| Compound | Symmetry | Method | Remark | Result |
|---|---|---|---|---|
| Zr2Ir3Ge | R-3m | r²SCAN | - | magnitude of the Ge quadrupole coupling constant 21.9 MHz; highest nuclear quadrupole resonance frequency of germanium 3.64 MHz |
| K9Sm3Si12O32F2 | P-1 | HSE06 | 4f levels left out | calculated E_gap 6.33 eV |
| PdGa3 | Cmcm | r²SCAN | - | reflectance trough wavelength 630 nm; reflectivity at the bottom of the spectral dip 64 % |
| TiTa4B6 | Cmmm | r²SCAN | - | mean Ti Bader volume 8.5 Å^3; mean Ta Bader volume 12.9 Å^3; mean B Bader volume 9.3 Å^3 |
| BiScMoO6 | P-31c | r²SCAN | - | volume per atom 13.2 Å^3/atom |
| Nd2Te5 | Cmcm | r2SCAN+rVV10 | - | width of the hyperbolic region 1.72 eV; mean imaginary part of the interband dielectric function from 800 to 2500 nm 9.4 |
| Li2CrO4 | R-3 | r2SCAN+SOC | - | spin splitting of the valence band 0.00 meV; α (VB spin splitting) 0.00 eV Å; SOC-induced conduction-band spin splitting 0.00 meV; conduction-band spin-splitting coefficient α 0.00 eV Å |
| Sc2Mg3 | P4/mmm | r²SCAN | - | compression modulus 49 GPa |